formula & symmetry & theory & ρ$_{calc}$ [g cm⁻³] & ΔE vs. competing phases [meV atom⁻¹] & cohesive energy of the solid [eV per atom] \\
\hline
BaBiSbTe & R3m & r2SCAN+rVV10 & 6.62 & 187 & 3.40 \\